{"compound": "MgSnCSe", "space_group": "R3m", "system": "-1.6% uniaxial strain along [11-20]", "method": "DFT-LDA", "strain energy Es [meV per atom]": 1.122, "uniaxial tensile stress (negative in compression) [GPa]": -1.080}
{"compound": "Bi3SbTe6", "system": "2D form, +1.6% in-plane biaxial strain", "method": "DFT-LDA", "strain energy Es [meV per atom]": 4.034, "avg. in-plane σ2D (tension > 0) [N/m]": 1.208}
{"compound": "TaTiC2", "space_group": "#166", "system": "-0.8% uniaxial deformation along [1-100]", "method": "SevenNet-0 (machine-learned potential)", "strain energy Es [meV per atom]": 0.669, "uniaxial tensile stress (negative in compression) [GPa]": -2.496}
{"compound": "MnCuCd2", "space_group": "P4/mmm", "system": "+2.4% biaxial strain in the (001) plane, other dimensions held", "method": "GGA-PBE", "remark": "doubtful", "strain energy Es [meV per atom]": 8.868}